Compound; Space group; System; Method; Remark; Result
TiCl4(a) → TiCl3(a) + Cl(a) on the Si-terminated (111) face of TiSi2, Strukturbericht C54; -; -; rev-vdW-DF2; -; "d_TS(Ti-Cl), breaking bond 3.05 Å; magnitude of the TS imaginary frequency with the slab atoms held fixed 38 1/cm; net atomic Bader charges summed over the adsorbate in the transition state -0.74 e; zero-point energy correction to the forward activation energy -0.01 eV"
the reaction Rh(CH2CHCH2)(CO)2* → Rh(CH2CHCH2)(CO)* + CO* on Rh(211); -; -; rev-vdW-DF2; -; "d_TS(Rh-C), breaking bond 2.36 Å; magnitude of the TS imaginary frequency with the slab atoms held fixed 129 1/cm; net atomic Bader charges summed over the adsorbate in the transition state -0.38 e; zero-point energy correction to the forward activation energy -0.03 eV"
ethylenediamine-assisted hydrolysis of the Si–O bond in Si(OSiH3)F2-OSiH3 (SiO2 cluster model) in aqueous solution; -; 3 added explicit waters, c(etchant) = 1 mol/L, along the associative path; ωB97M-V/SMD//B3LYP-D4; this method missed its lab check; "gas-phase electronic contribution to the activation free energy at 25 °C 63.7 kJ mol⁻¹; continuum solvation component of the Gibbs free energy barrier at 25 °C -12.4 kJ mol⁻¹; zero-point correction to the Gibbs free energy barrier at 25 °C -2.7 kJ mol⁻¹; thermal enthalpy contribution to ΔG‡ at 25 °C -2.6 kJ mol⁻¹; activation entropy term −TΔS‡ at 25 °C 5.3 kJ mol⁻¹"
gas-phase reaction Si(CH3)3(N(C(CH3)(NCH3))(CH3)) → Si(CH3)(N(C(CH3)(NCH3))(CH3)) + C2H6; -; -; r²SCAN-D4//PBE0-D3(BJ); not checked against measurements; heat of reaction, ΔH, at 298 K 166.2 kJ mol⁻¹
BuPO3H2 adsorbed on Si(100)-(2×1), with one Cl on each dimer atom; -; molecular adsorption, coverage 0.42 nm⁻²; RPBE-D3//r²SCAN+rVV10; "not checked against measurements; at best metastable, as a reacted form is lower in r2SCAN+rVV10; a bond of the surface opens"; binding energy to the surface (negative if bound) -0.37 eV
gaseous Te(iPr); -; name: isopropyltellurium; ωB97X-D3(BJ); a structure keeps a stray imaginary mode; center-to-ligand Te-C separation 2.147 Å
alpha-Al2O3; -; S_{O}, charge 0, atom: Al with 5 O at 1.80 to 2.07 Å and 1 S at 2.10 Å, 2.1 Å from the defect; r2SCAN; -; "ground-state Bader charge of Al 2.48 e; change in Al Bader charge relative to the perfect crystal -0.03 e"
the aqueous cleavage of the Ga-O bond of Ga(OH)F(H2O)-OGa(OH)2(H2O) (a cluster model of Ga2O3) by H3PO4; -; 3 further explicit waters, etchant at 1 mol/L, an alternative to the lowest path found, a path on which the metal first binds the new group; LC-ωPBE-D3(BJ)/SMD//B3LYP-D4; "this method missed its lab check; the metal has fewer neighbors than in many solids, so may react far more easily than its film; the metal may hold too few waters; ωB97M-V's barriers on metals are below measured ones; forms with a further bridge, which can be much lower, were left out"; overall free-energy barrier ΔG‡ (25 °C, largest climb from the reactants or any earlier minimum) 46.4 kJ mol⁻¹
GaF3(01-12) with an extra GaF3 formula unit; -; reaction Ga(CH3)2* + F* + CH4(g) → Ga(CH3)3* + HF(g) at the added Ga atom (originally bonded to 6 F), surface area of 2.01 nm² per cell; ωB97M-V//r²SCAN+rVV10; "not checked against measurements; a state may be metastable"; energy of reaction for ligand uptake 1.94 eV
bare TiN(100); -; "reaction RuCp2 → C10H9Ru* + H* (by C-H scission, on the surface's metal atoms; RuCp2 = bis(cyclopentadienyl)ruthenium) at a full inhibitor layer of ethanol (bound by EtOH → C2H5O* + ½ H2; 6.7 per nm²), 1.78 nm² cell"; rev-vdW-DF2//r²SCAN+rVV10; "not checked against measurements; from a constrained structure, not a true saddle"; "ΔE_TS (vs. separated reactants) 2.96 eV; transition-state energy relative to the adsorbed state 3.37 eV; change in transition-state energy due to the inhibitor (inhibited − uninhibited, most favorable site on each) 2.13 eV"
free-standing 2H-MoSe2 monolayer with N at the Se site; -; -; rev-vdW-DF2; not checked against measurements; zero-charge defect formation energy, reservoirs N2 gas and elemental solid Se 1.33 eV
gas-phase dissociative ionization e⁻ + Ta(NtBu)(NH2) → Ta(NtBu) + NH2⁺ + 2 e⁻; -; -; ωB97M-V//ωB97X-D3(BJ); not checked against measurements; thermodynamic threshold energy at 0 K 15.18 eV
polar o-HfO2 with 6.25% of the cations replaced by Dy and 1.56% of the O sites left vacant as compensation; -; zero stress, one Hf30Dy2O63 SQS supercell, coherent switching path through the t-phase; PBEsol; "the same calculation in r2SCAN+rVV10 missed its lab check; the tetragonal structure is distorted; real films switch at far lower fields"; "E_c,int from the path's maximum slope, forward direction 15.5 MV/cm; backward intrinsic coercive field (maximum-slope estimate from the switching path) 11.9 MV/cm"
rock salt Al0.67Sc0.33N with Y on 8.33% of the cation sites; -; stress-free, one quasi-random Al28Sc16Y4N48 cell; r²SCAN+rVV10; -; volume per cation 19.89 Å^3
(110) AlMo3 surface; Pm-3n, cubic; outer planes as cut: Mo2/Al2/Mo2/Mo2 at depths of 0.0/0.9/1.8/2.6 Å; RPBE//rev-vdW-DF2; not checked against measurements; surface energy γ (at mid-range chemical potentials) 2.51 J/m2
gas-phase dissociation n-C3F7OCH3 → CH3OCF2CFCF3 + F; -; parent molecule: heptafluoropropyl methyl ether; r²SCAN-D4//ωB97X-D3(BJ); not checked against measurements; ΔE_diss(0 K) 4.83 eV